First-principles data

gallium nitride [P6_3mc], using the NbN cell parameters by GGA-PBE → nearest-neighbor distance averaged over all atoms 1.963 Å, ⟨dNN⟩ (Ga site, 4-fold coordination) 2.054 Å
V2Pt3SSe9 [P3m1], +0.75% shear strain between [0001] and [1-100] by PBE+D3(BJ) → nearest-neighbor distance averaged over all atoms 2.499 Å, smallest first-neighbour distance of platinum 2.497 Å, d_max from Pt to its first coordination shell 2.505 Å
NbTiBa2O6 [P4/mmm], using the Sr2TiNbO6 cell parameters by GGA-PBEsol → nearest-neighbor distance averaged over all atoms 2.128 Å, ⟨dNN⟩ (Ba site, 12-fold coordination) 2.800 Å
Pb5Cl2Br8 [P4/n], using the Ba5Cl2Br8 cell parameters by GGA-PBEsol → nearest-neighbor distance averaged over all atoms 3.099 Å, ⟨dNN⟩ (Pb site, 8-fold coordination) 3.267 Å
ZnSnO2, nanosheet by r2SCAN meta-GGA → nearest-neighbor distance averaged over all atoms 2.020 Å, thickness t measured between outermost atomic centres 4.328 Å, unit-cell parameter a 3.279 Å, ⟨dNN⟩ (O site, 3-fold coordination) 2.020 Å
tetragonal lanthanum oxychloride, +3% (001) biaxial strain, out-of-plane dimension fixed by GGA-PBE → nearest-neighbor distance averaged over all atoms 2.700 Å, smallest first-neighbour distance of oxygen 2.428 Å, d_max from O to its first coordination shell 2.428 Å
Ga3InP3Sb [Pmm2], [100] axis strained by +2.4%, remaining dimensions unchanged by GGA-PBE → nearest-neighbor distance averaged over all atoms 2.463 Å, smallest first-neighbour distance of phosphorus 2.400 Å, d_max from P to its first coordination shell 2.594 Å
lanthanum monotelluride [Fm-3m], using the InTe cell parameters by GGA-PBE → nearest-neighbor distance averaged over all atoms 3.132 Å, ⟨dNN⟩ (La site, 6-fold coordination) 3.132 Å
willemite-II Si3N4 [I-43d], +1% biaxial strain in the (111) plane, other dimensions held by GGA-PBE → nearest-neighbor distance averaged over all atoms 1.765 Å, smallest first-neighbour distance of nitrogen 1.764 Å, d_max from N to its first coordination shell 1.771 Å
AuAgSn3 [C2], +4.5% uniaxial strain along [100], other dimensions held by r2SCAN meta-GGA → nearest-neighbor distance averaged over all atoms 2.848 Å, smallest first-neighbour distance of gold 2.781 Å, d_max from Au to its first coordination shell 3.004 Å
SnGe5N8 [Pm], +5.4% shear strain between [001] and [010] by GGA-PBEsol → nearest-neighbor distance averaged over all atoms 1.849 Å, smallest first-neighbour distance of germanium 1.804 Å, d_max from Ge to its first coordination shell 1.893 Å
cadmium fluoride, nanosheet by r2SCAN meta-GGA → nearest-neighbor distance averaged over all atoms 2.256 Å, thickness t measured between outermost atomic centres 1.970 Å, unit-cell parameter a 3.516 Å, ⟨dNN⟩ (F site, 3-fold coordination) 2.256 Å
Bi2Se [P-3m1], +3% (10-10) biaxial strain, out-of-plane dimension fixed by r2SCAN meta-GGA → nearest-neighbor distance averaged over all atoms 3.001 Å, smallest first-neighbour distance of selenium 2.914 Å, d_max from Se to its first coordination shell 3.499 Å
NbTiZrN3 [P3m1], strained +5.4% in shear between [11-20] and [0001] by GGA-PBEsol → nearest-neighbor distance averaged over all atoms 2.122 Å, smallest first-neighbour distance of titanium 2.074 Å, d_max from Ti to its first coordination shell 2.210 Å
Mo3WS8 [P-6m2], [11-20] axis strained by +1.5%, remaining dimensions unchanged by PBE+D3(BJ) → nearest-neighbor distance averaged over all atoms 2.400 Å, smallest first-neighbour distance of tungsten 2.405 Å, d_max from W to its first coordination shell 2.415 Å
CdSnSeTe [R3m], using the SnGeSeTe cell parameters by rVV10 → nearest-neighbor distance averaged over all atoms 2.979 Å, ⟨dNN⟩ (Cd site, 6-fold coordination) 3.023 Å
Zr2S3Se, sheet, +0.8% biaxial strain in its plane by r2SCAN meta-GGA → nearest-neighbor distance averaged over all atoms 2.571 Å, thickness t measured between outermost atomic centres 3.221 Å, smallest first-neighbour distance of selenium 2.678 Å, d_max from Se to its first coordination shell 2.760 Å
carbon [Fmmm], strained +4.5% in shear between [010] and [001] by rVV10 → nearest-neighbor distance averaged over all atoms 1.426 Å, smallest first-neighbour distance of carbon 1.426 Å, d_max from C to its first coordination shell 1.427 Å
Ga5AlN6 [Cm], +4.5% biaxial strain in the (100) plane, other dimensions held by GGA-PBE → nearest-neighbor distance averaged over all atoms 1.988 Å, smallest first-neighbour distance of aluminum 1.936 Å, d_max from Al to its first coordination shell 1.989 Å
Hg3S2Te [C2], +3.6% (100) biaxial strain, out-of-plane dimension fixed by PBE+D3(BJ) → nearest-neighbor distance averaged over all atoms 2.452 Å, smallest first-neighbour distance of mercury 2.375 Å, d_max from Hg to its first coordination shell 2.438 Å
PdPtSe2S2 [P-1], [001] axis strained by -3%, remaining dimensions unchanged by rev-vdW-DF2 → nearest-neighbor distance averaged over all atoms 2.306 Å, smallest first-neighbour distance of sulfur 2.126 Å, d_max from S to its first coordination shell 2.366 Å
AgNa [Fd-3m], using the NaIn cell parameters by GGA-PBE → nearest-neighbor distance averaged over all atoms 3.233 Å, ⟨dNN⟩ (Ag site, 8-fold coordination) 3.233 Å
AlScN2 [R-3m], [11-20] axis strained by +3%, remaining dimensions unchanged by r2SCAN meta-GGA → nearest-neighbor distance averaged over all atoms 2.110 Å, smallest first-neighbour distance of nitrogen 2.077 Å, d_max from N to its first coordination shell 2.224 Å
cubic barium titanate [Pm-3m], strained +5.4% in shear between [110] and [001] by DFT-LDA → nearest-neighbor distance averaged over all atoms 2.126 Å, smallest first-neighbour distance of oxygen 1.973 Å, d_max from O to its first coordination shell 1.974 Å